Simulation summary

We ran transition-state theory on r²SCAN+rVV10 on the reaction [C6H5N]H* + HfCl4 → [C6H5N]HfCl3* + HCl at a full inhibitor layer of aniline (bound by aniline + NH2* → C6H6N* + NH3; 3.8 per nm²), less one molecule per cell, on aminated (001) facet of monoclinic HfO$_2$ with bridge sites occupied by NH$_2$ at 3.8 groups/nm² and OH at 3.8 groups/nm² (1.06 nm² supercell, gas pressure 10 Pa) (remark: not checked against measurements; from a constrained structure, not a true saddle; the slab has a lower form; the true top may be higher; with estimated vibrations) and found that its log10 of the prefactor of the reaction from the adsorbed state in s⁻¹ at 250 °C is 13.1 and its log10 of the first-order rate constant for reaction of the adsorbed species, in s⁻¹, at 250 °C is -0.2.

When the reaction N-H* + RuCp2 → N-Ru(C5H5)* + CpH (RuCp2 = bis(cyclopentadienyl)ruthenium) on (0001)-oriented β-Si$_3$N$_4$ surface functionalized with chlorine at 6.0 atoms/nm² and NH at 6.0 groups/nm² (supercell area of 1.50 nm²) is calculated with r²SCAN+rVV10 (remark: not checked against measurements), the reaction energy from the separated reactants to the separated products is 3.15 eV.

We ran transition-state theory on rev-vdW-DF2//r²SCAN+rVV10 on the reaction O-H* + Hf(NMe2)4 → O-Hf(NMe2)3* + HNMe2 (Hf(NMe2)4 = tetrakis(dimethylamido)hafnium) at a full inhibitor layer of (dimethylamino)trimethylsilane (bound by SiMe3(NMe2) + H* → SiC3H9* + C2H7N; 2.8 per nm²), less one molecule per cell, on hydroxylated wurtzite ZnO(0001) (5.6 bridging OH/nm²) (1.44 nm² supercell, gas pressure 10 Pa) (remark: not checked against measurements; other bonds change too; the polar slab has an unscreened field; with estimated vibrations) and found that its log10 of the site-normalised net rate (s⁻¹) at 150 °C, parallel reactions not considered is 0.6, its log10 of the site-normalised net rate (s⁻¹) at 250 °C, parallel reactions not considered is -0.9 and its log10 of the site-normalised net rate (s⁻¹) at 350 °C, parallel reactions not considered is -2.0.

We ran HSE06-D3(BJ)//r²SCAN+rVV10 on the reaction O-H* + MoO2Cl2 → O-MoO2Cl* + HCl at a full inhibitor layer of (dimethylamino)dimethyl(octyl)silane (bound by SiMe2(nOct)(NMe2) + H* → SiC10H23* + C2H7N; 2.8 per nm²) on amorphous SiO$_2$ with 4.1 OH per 100 Å² of surface (supercell area of 1.45 nm²) (remark: not checked against measurements; one patch of a glass that a learned potential made; the slab has a lower form) and found that its ΔE$_{rxn}$ (separated reactants → adsorbed products) is 0.96 eV.

When bis(ethylcyclopentadienyl)ruthenium adsorbed on a full inhibitor layer of aniline (bound by aniline + OH* → C6H6N* + H2O; 2.7 per nm²), less one molecule per cell, on a-MoO$_3$ surface (4.1 OH nm⁻²) representing the native oxide of molybdenum (1.46 nm² supercell, gas pressure 10 Pa) is calculated with transition-state theory on HSE06-D3(BJ)//r²SCAN+rVV10 (remark: not checked against measurements; one patch of a glass that a learned potential made; with estimated vibrations), the log10 of the equilibrium fractional coverage by the intact molecule at 250 °C, ignoring reactions is -4.7.

When H2 adsorbed on amorphous Ta$_2$O$_5$ with 4.7 OH per nm² after the reaction O-H* + Ru(EtCp)(dmpd) → O-Ru(EtCp)* + Hdmpd (1.27 nm² supercell, gas pressure 10 Pa) is calculated with transition-state theory on rev-vdW-DF2//r²SCAN+rVV10 (remark: not checked against measurements; a bond of the adsorbed molecule is much longer than in the gas; one patch of a glass that a learned potential made; the precursor's own reaction is doubtful; the slab has a lower form), the log10 of the equilibrium fractional coverage by the intact molecule at 250 °C, ignoring reactions is -7.5.

We ran transition-state theory on rev-vdW-DF2//r²SCAN+rVV10 on the reaction Ru(EtCp)2 → C14H17Ru* + H* (by C-H scission; Ru(EtCp)2 = bis(ethylcyclopentadienyl)ruthenium) at a full inhibitor layer of butyl(dimethylamino)dimethylsilane (bound by SiMe2(nBu)(NMe2) → SiC8H20N* + ½ H2; 1.9 per nm²) on bare Ru(0001) (1.57 nm² cell, gas at 10 Pa) (remark: not checked against measurements; an unconfirmed saddle; the inhibitors move aside, over an unknown barrier; with estimated vibrations) and found that its Arrhenius activation energy of the surface reaction starting from the adsorbed state at 250 °C is 0.84 eV, its log10 of the first-order rate constant for reaction of the adsorbed species, in s⁻¹, at 250 °C is 4.8, its log10 of the backward rate constant (s⁻¹) at 250 °C is 7.8 and its lg of the reactive collision probability at the surface at 250 °C is -8.2.

When the reaction HfCl4 → HfCl3* + Cl* at a full inhibitor layer of benzoic acid (bound by PhCOOH → C7H5O2* + ½ H2; 5.4 per nm²), less one molecule per cell, on clean Cu(111) (supercell area of 1.48 nm²) is calculated with optB88-vdW//r²SCAN+rVV10 (remark: not checked against measurements; the inhibitors move aside, over an unknown barrier; the top may be a constrained point on the way into the layer), the ΔE‡ relative to the separated reactants is 0.92 eV and the inhibitor-induced shift in transition-state energy (inhibited minus uninhibited surface, each at its best site) is 1.63 eV.

When the reaction RuO4 → RuO3* + O* at a full inhibitor layer of butyltrihydroxysilane (bound by Si(nBu)(OH)3 → SiC4H11O3* + ½ H2; 5.6 per nm²) on clean (100)-oriented TiN surface (supercell area of 1.78 nm²) is calculated with r²SCAN+rVV10 (remark: not checked against measurements; from a constrained structure, not a true saddle), the ΔE‡ relative to the separated reactants is 2.35 eV, the E$_{TS}$ − E$_{IS}$, with the adsorbed state as initial state (IS) is 2.98 eV and the inhibitor-induced shift in transition-state energy (inhibited minus uninhibited surface, each at its best site) is 9.33 eV.

We ran r²SCAN+rVV10 on the reaction O-H* + MoCl5 → O-MoCl4* + HCl at a full inhibitor layer of ethanol (bound by EtOH + OH* → C2H5O* + H2O; 3.4 per nm²) on amorphous WO$_3$ slab with a surface OH density of 4.1 per nm², modeling the native oxide on tungsten (supercell area of 1.46 nm²) (remark: not checked against measurements; a surface atom is drawn up, over an unknown barrier; one patch of a glass that a learned potential made) and found that its reaction energy from the separated reactants to the separated products is 0.05 eV.

When the reaction [C6H6N]* + HfCl4 → Cl* + [C6H6N]HfCl3 at a full inhibitor layer of aniline (bound by aniline + OH* → C6H6N* + H2O; 3.3 per nm²) on hydroxylated hexagonal La$_2$O$_3$(0001) slab with a surface OH concentration of 10.0 nm⁻² (1.20 nm² supercell, gas pressure 10 Pa) is calculated with transition-state theory on optB88-vdW//r²SCAN+rVV10 (remark: not checked against measurements; from a constrained structure, not a true saddle; in the adsorbed product the ligand only bridges to the surface; other bonds change too; the constraint may raise the top; the products lie above the transition state; the slab has a lower form; the surface has many forms, and lower ones may exist; with estimated vibrations), the log10 of the site-normalised net rate (s⁻¹) at 150 °C, parallel reactions not considered is 1.5, the log10 of the site-normalised net rate (s⁻¹) at 250 °C, parallel reactions not considered is 0.8 and the log10 of the site-normalised net rate (s⁻¹) at 350 °C, parallel reactions not considered is 0.3.

When MoCl5 adsorbed on bare W$_2$N(001) isostructural with tetragonal β-Mo$_2$N (supercell area of 1.46 nm²) is calculated with transition-state theory on r²SCAN+rVV10 (remark: not checked against measurements; the slab has a lower form), the Arrhenius activation energy of molecular desorption at 250 °C is 8.10 eV, the log10(A$_{des}$ / s⁻¹) for molecular desorption at 250 °C is 19.6, the log10 of the first-order rate constant for molecular desorption in s⁻¹ at 150 °C is -76.8, the log10 of the first-order rate constant for molecular desorption in s⁻¹ at 250 °C is -58.4, the log10 of the first-order rate constant for molecular desorption in s⁻¹ at 350 °C is -45.9 and the log10 of the first-order rate constant for molecular desorption in s⁻¹ at 450 °C is -36.9.